DFT results

Within r2SCAN+rVV10//rev-vdW-DF2, atomic Al adsorbed on Ru(0001) (remark: the same calculation in rev-vdW-DF2 missed its lab check) is found to have a formation energy (against Al(s)) of -0.79 eV.

atomic H adsorbed on Rh(111) precovered with 2.0 CH2CHCH2 per nm² (1.01 nm² cell) was studied in r2SCAN+rVV10//rev-vdW-DF2 (remark: the same calculation in rev-vdW-DF2 missed its lab check on clean surfaces; the slab's lower magnetic state isn't used), where its formation energy (against H2(g)) equals -0.64 eV and its change in adsorption energy from the clean surface (positive if weaker) equals 0.00 eV.

Within rev-vdW-DF2, the MoBr adsorbate on Mo(321) (remark: this method missed its lab check; some starts fell apart, so it may be short-lived) is found to have a formation energy (against Mo(s), HBr(g) and H2(g)) of -2.03 eV.

Within r²SCAN, an interstitial H2O (molecular or as 2 OH) in low-density amorphous InGaZnO$_4$ (ρ = 4.75 g/cm³) (at a site beside a void where it rests at charge 0 as two hydroxyls, with O bonded to Zn at 2.00 Å, In at 2.30 Å, In at 2.51 Å, and O bonded to Zn at 2.01 Å, In at 2.19 Å, Fermi level at the conduction band minimum, against water vapour) (remark: a learned potential made the glass; not checked against measurements, and a related check on crystals missed; without dispersion; one site in one model) is found to have a formation energy (charge 0) of -1.13 eV.

Within r2SCAN+rVV10//rev-vdW-DF2, the CHCC adsorbate on Ir(211) (remark: the same calculation in rev-vdW-DF2 missed its lab check) is found to have a formation energy (against CH4(g) and H2(g)) of 3.70 eV.

silicon adatom on the (111) surface of nickel was studied in optB88-vdW//rev-vdW-DF2 (remark: the same calculation in rev-vdW-DF2 missed its lab check), where its formation energy (against SiH4(g) and H2(g)) equals -0.77 eV.